{"formula": "triclinic TiZr3Sr4O12 (0 0 1) surface", "sg": "No. 2", "case": "against: InP", "xc": "band alignment (HSE06, as a correction to r2SCAN+rVV10)", "remark": "from the mean of two faces 1.9 eV apart; about 1.5 eV less on a face of like energy", "HSE06 conduction band offset relative to InP [eV]": 2.65}
{"formula": "rhombohedral WIn6O12 (0001) surface", "sg": "No. 148", "xc": "band alignment (HSE06, as a correction to r2SCAN)", "HSE06 conduction band offset relative to InP [eV]": -0.11, "E_v(InP) − E_v at the HSE06 level [eV]": 2.46, "limiting band-offset barrier for carriers from InP at the most stable face (HSE06) [eV]": -0.11}
{"formula": "zircon VScO4 (1 1 0) surface", "case": "against: InP", "xc": "band alignment (HSE06, as a correction to r2SCAN+rVV10)", "HSE06 conduction band offset relative to InP [eV]": -0.63, "E_v(InP) − E_v at the HSE06 level [eV]": 3.38, "lowest carrier injection barrier from InP calculated with the HSE06 hybrid functional [eV]": -0.63}
{"formula": "Ag2Ta4O11", "sg": "R-3c", "case": "(11-20) surface", "xc": "band alignment (HSE06, as a correction to r2SCAN)", "HSE06 conduction band offset relative to InP [eV]": 0.36, "E_v(InP) − E_v at the HSE06 level [eV]": 2.44, "limiting band-offset barrier for carriers from InP at the most stable face (HSE06) [eV]": 0.36}